Calculated properties

L12 LaSn3 (space group Pm-3m), (211) surface; r2SCAN; specific surface energy: 0.6 J m-2
Ta₂NiGe(001) slab (space group P2₁/m, monoclinic), non-spin-polarized; r2SCAN; specific surface energy: 2.5 J m-2